MoAsI in Pnma ((001) biaxial strain, ε = +0.5%) was studied in PBE+D3(BJ), where its longest center-to-vertex distance in the As coordination polyhedron equals 2.897 Å and its ε_⊥ (normal to the (001) plane) equals -0.258 %. Within MACE-MPA-0 (machine-learned potential), ZnPbGeS₄ in R3m (remark: doubtful: it includes the strain energy of another functional's geometry) is found to have an E_f of -0.27 eV atom⁻¹. Li₂CaSiO₄ (lithium calcium silicate) in I4̄2m (under 5 GPa pressure) was studied in SCAN, where its electron band mass equals 0.51 m_0. SiSn in P63mc was studied in PBE, where its structural energy difference relative to the Cm form equals -173.5 meV per atom. Within PBE0@PBE, CaCl₂ (calcium chloride) in Fm3̄m is found to have a theoretical bandgap of 7.18 eV. In experiments on CaCl2 (Pnnm), the band gap is 10.5 eV (single crystal, XPS and quantum yield). Li₂AuAsTe₄ in P4̄2m was studied in revPBE, where its theoretical bandgap equals 0.00 eV. Within LDA, C11b molybdenum disilicide (under 12 GPa pressure) is found to have a lowest q = 0 optical phonon frequency ν_opt (minus sign if imaginary) of 307.2 cm⁻¹. MoNbN₂ in P3̄m1 ((0001) biaxial strain, ε = +2%) was studied in PBEsol, where its atomic volume equals 10.4 A^3/atom. Nb₄HfC₂N₃ in R3m was studied in PBEsol, where its atomic volume equals 10.9 A^3/atom. ordered PtNiGe₀.₅Si₁.₅ in Pm ((100) biaxial strain, ε = +1.6%) was studied in PBEsol, where its atomic volume equals 14.1 A^3/atom. Mn₃MgLi₂O₈ in R3̄m ((0001) biaxial strain, ε = -1.6%) was studied in CHGNet 0.3.0 (machine-learned potential), where its total energy per atom referenced to zero strain equals 3.577 meV per atom and its mean in-plane stress σ_∥ (positive = tensile) equals -3.720 GPa. Within PBEsol, ordered In₀.₅Al₀.₅As₀.₅Sb₀.₅ in P3m1 (keeping the GaAlAsSb lattice) is found to have an average nearest-neighbor distance ⟨d_NN⟩ of 2.484 Å and an average of the 4 shortest interatomic distances from the In site of 2.602 Å.